First-principles data

Gd in place of Zr at the 180° domain wall on (010) in polar orthorhombic (Pca21) ZrO2, with the tetragonal pattern reversed and the polar layers in register, which is locally Pbca, charge -1, defect at (0, 0, 0) of the non-polar parent's cell, one defect per 54 Å² of wall | r²SCAN+rVV10 | distance from Gd to its nearest bonded neighbour at the lowest-energy domain-wall site 2.19 angstrom | Bader charge of Gd at its most stable site at the domain wall 2.20 e | min. Gd bond length (preferred domain) 2.19 angstrom | Bader charge on Gd in the energetically favoured domain 2.20 e